First-principles data

Q: What does r2SCAN give for tetragonal BaNaNb2O6 in P4/mmm, tetragonal (wavelength: 633, thickness: 10)?
A: The a* is -1, the b* value is -25, the C* value in CIELAB colour space is 25, the planar-surface α_s is 53 %, the visible light transmittance of a film 10 nm thick is 98 % and the width of the spectral range with hyperbolic behavior is 0.00 eV.